Calculated properties

## clean m-WO3(001), etch step NF3(g) → F (on 1 W) + NF2 (on 1 O) (NF3 breaking its N-F bond), 1.08 nm^2 surface supercell
ωB97M-V//r²SCAN+rVV10 results
remark: not checked against measurements
adsorption energy before reaction (negative if bound): -0.47 eV
ΔE from the separated reactants to the product: -0.55 eV

## Ge(100) (2×1) surface with two H per dimer, one on each dimer atom, reaction Ge-H* + BCl3 → Ge-Cl* + BHCl2 (ligand's swap with surface hydrogen), periodic surface cell, 1.28 nm²
ωB97M-V//r²SCAN+rVV10 results
remark: not checked against measurements
adsorption energy before reaction (negative if bound): -0.24 eV
net reaction energy including product desorption, from separated reactants to separated products: -0.09 eV
E_rxn with the gaseous product still adsorbed, relative to the separated reactants: -0.45 eV
ΔE_des of the gaseous product: 0.36 eV

## α-cristobalite SiO2(101) with 4.9 single silanols per nm², reaction O-BH2* + O3 → O-BH(OOOH)* (oxidant's insertion; following O-H* + BH3 → O-BH2* + H2; the grafted B is bonded to one O of the surface), 1.63 nm² cell
HSE06-D3(BJ)//r²SCAN+rVV10 results
remark: not checked against measurements
adsorption energy before reaction (negative if bound): -0.23 eV
ΔE_rxn from the separated reactants to the product: -4.33 eV

## otherwise adsorbate-free InP(110) surface, reaction AsH3(g) + CH3* → AsH2* + CH4(g) (exchange with a surface group; the molecule's H atom bonds to the surface group's C atom, and the rest of the molecule stays on the surface) at a surface In atom, next to an H-covered P atom, in-plane cell area 1.47 nm²
r²SCAN+rVV10 results
remark: not checked against measurements
adsorption energy before reaction (negative if bound): -0.70 eV
net reaction energy including product desorption, from separated reactants to separated products: -1.12 eV
E_rxn with the gaseous product still adsorbed, relative to the separated reactants: -1.38 eV
ΔE_des of the gaseous product: 0.26 eV

## otherwise H-terminated diamond (111) surface, reaction H(g) + CH3* → CH4(g) (abstraction by a radical) at a surface C atom, next to an H-covered C atom, in-plane cell area 0.88 nm²
HSE06-D3(BJ)//r²SCAN+rVV10 results
remark: not checked against measurements
adsorption energy before reaction (negative if bound): -0.01 eV
net reaction energy including product desorption, from separated reactants to separated products: -1.07 eV
E_rxn with the gaseous product still adsorbed, relative to the separated reactants: -1.22 eV
ΔE_des of the gaseous product: 0.14 eV

## β-Si3N4(0001) with 6.0 Si-H and 6.0 NH per nm², etch step (*N)2(*NH)SiH + H2O(g) → (*N)2(*NH)Si(OH) + H2(g) (H2O replacing H), 1.50 nm² cell
RPBE//r²SCAN+rVV10 results
remark: not checked against measurements
reactant adsorption energy (negative if bound): 0.04 eV
reaction energy ΔEr (free reactants → free products): -0.72 eV
reaction energy ΔE at the most favourable site found (isolated reactants to isolated products): -0.84 eV
energy of reaction from infinitely separated reactants to surface-bound products prior to desorption: -0.71 eV
E_des of the gaseous product: -0.01 eV

## silicon (100) surface in the 2×1 reconstruction with one hydrogen atom at each end of every dimer, etch step (*Si)2(*SiH)Si• + CH2F2(g) → (*Si)2(*SiH)SiF + CH2F(g) (the dangling bond taking F from CH2F2), supercell cross-section 1.18 nm²
rev-vdW-DF2//r²SCAN+rVV10 results
remark: not checked against measurements
reactant adsorption energy (negative if bound): -0.18 eV
reaction energy ΔEr (free reactants → free products): -0.49 eV
energy of reaction from infinitely separated reactants to surface-bound products prior to desorption: -0.69 eV
E_des of the gaseous product: 0.20 eV

## clean m-ZrO2(-111), ligand transfer O* + BF3 → O-BF2* + F*, which hands F to a top Zr atom (originally bonded to 6 O), 1.33 nm^2 surface supercell
ωB97M-V//r²SCAN+rVV10 results
remark: not checked against measurements
adsorption energy before reaction (negative if bound): -2.54 eV

## amorphous AlOF, ligand transfer F* + Si(CH3)3(NMe2) → NMe2* + SiF(CH3)3, which hands NMe2 to a top Al atom (originally bonded to 4 F and 2 O), 1.39 nm² cell
r²SCAN+rVV10 results
remark: not checked against measurements; one site of one small amorphous model; the starting site has a lower form
adsorption energy before reaction (negative if bound): -0.74 eV
reaction energy ΔE = E(separated products) − E(separated reactants): -0.36 eV
energy change from the separated reactants to the products as adsorbed, desorption not included: -1.54 eV
energy change on desorption of the gaseous product: 1.18 eV

## amorphous Ta2O5 with 4.7 OH per nm², reaction O-TaCl4* + H2O → O-TaCl3(OH)* + HCl (co-reactant's ligand exchange; following O-H* + TaCl5 → O-TaCl4* + HCl; the grafted Ta is bonded to one O of the surface; one surface proton has also moved), 1.27 nm² cell
RPBE//r²SCAN+rVV10 results
remark: not checked against measurements; one patch of a glass that a learned potential made; the reference surface relaxed to a lower form
reactant adsorption energy (negative if bound): -0.39 eV
reaction energy after byproduct desorption, relative to the separated reactants: 0.29 eV
ΔE_rxn (separated reactants → separated products, best site found): 0.11 eV
net energy change for adsorption plus surface reaction, starting from separated reactants and excluding product desorption: 0.01 eV
energy required to desorb the gaseous product: 0.28 eV

## sixfold-coordinated site on the α-AlF3 (01-12) surface, ligand transfer F* + Ga(NMe2)3 → NMe2* + GaF(NMe2)2, which hands NMe2 to a top Al atom (originally bonded to 6 F), 1.92 nm^2 surface supercell
RPBE//r²SCAN+rVV10 results
remark: not checked against measurements
adsorption energy before reaction (negative if bound): -0.48 eV
reaction energy ΔE = E(separated products) − E(separated reactants): 0.98 eV
energy change from the separated reactants to the products as adsorbed, desorption not included: 0.26 eV
energy change on desorption of the gaseous product: 0.72 eV
reaction energy from the separated reactants to the separated products, in the surface's lowest form found: 0.81 eV

## (100) HfF4, ligand transfer F* + SiI4 → I* + SiFI3, which hands I to a top Hf atom (originally bonded to 6 F), 1.52 nm^2 surface supercell
r²SCAN+rVV10 results
remark: not checked against measurements
adsorption energy before reaction (negative if bound): -0.70 eV
energy change from the separated reactants to the products as adsorbed, desorption not included: -0.69 eV
reaction energy from the separated reactants to the separated products, in the surface's lowest form found: -0.18 eV

## hydroxylated m-HfO2(-111) with 2.3 terminal and 2.3 bridging OH per nm², reaction O-AlEt2* + H2O → O-AlEt(OH)* + C2H6 (co-reactant's ligand exchange; following O-H* + AlEt3 → O-AlEt2* + C2H6; the grafted Al is bonded to one O and one OH of the surface), slab area 1.31 nm² per cell
RPBE//r²SCAN+rVV10 results
remark: not checked against measurements
reactant adsorption energy (negative if bound): -0.76 eV
reaction energy after byproduct desorption, relative to the separated reactants: -2.49 eV
ΔE_rxn (separated reactants → separated products, best site found): -2.46 eV
net energy change for adsorption plus surface reaction, starting from separated reactants and excluding product desorption: -2.20 eV
energy required to desorb the gaseous product: -0.29 eV

## hydroxylated rutile SnO2(110) with terminal OH at 4.7 nm⁻² and bridging OH at 4.7 nm⁻², reaction O-H* + SnH4 → O-SnH3* + H2 (first ligand exchange), periodic surface cell, 1.29 nm²
rev-vdW-DF2//r²SCAN+rVV10 results
remark: not checked against measurements; sensitive to the slab's thickness
adsorption energy before reaction (negative if bound): -0.25 eV
net reaction energy including product desorption, from separated reactants to separated products: -0.19 eV
reaction energy ΔE, separated reactants → separated products, at the most favorable site found: -0.26 eV
E_rxn with the gaseous product still adsorbed, relative to the separated reactants: -0.27 eV
ΔE_des of the gaseous product: 0.07 eV

## clean (001) surface of InAs in the β2(2×4) structure, reaction Zn(CH3)2(g) → ZnCH3* + CH3* (dissociative adsorption; ZnCH3 goes to the As atom and CH3 to the In atom) at a threefold atom at the trench's edge and the dimer atom that it bears (bare In and bare As), periodic surface cell, 2.96 nm²
HSE06-D3(BJ)//r²SCAN+rVV10 results
remark: not checked against measurements
adsorption energy before reaction (negative if bound): -0.96 eV
ΔE_rxn from the separated reactants to the product: -1.17 eV

## clean (111) surface of Ir, reaction RuCp2 → Ru(C5H5)* + C5H5* (dissociative adsorption), periodic surface cell, 1.02 nm²
r²SCAN+rVV10 results
remark: not checked against measurements
adsorption energy before reaction (negative if bound): -0.96 eV